DFT results

Calculations on a neutral missing O atom (v_O) in SrScPO (Pmc21) (vs. pure elements, 32 atoms/cell) with r2SCAN+rVV10 yield a defect formation energy of 7.11 eV.
With PBEsol, we obtain for a neutral O vacancy (site 5 of 6) in Zn3InFeO6 (R3m) (33-atom cell, from the pure elements) (remark: not the ground state) a defect formation energy of 4.16 eV.
With PBEsol, we obtain for a neutral Cd-on-Zn antisite defect (Cd_Zn) in Mg2CdZnTe4 (Cm) (vs. pure elements, 32 atoms/cell) a defect formation energy of -0.02 eV.
With LDA, we obtain for a neutral S-on-Se antisite defect (S_Se) in MoSSe (Pmma) (vs. pure elements, 24 atoms/cell) (remark: doubtful: it includes the strain energy of another functional's geometry) a defect formation energy of -0.47 eV.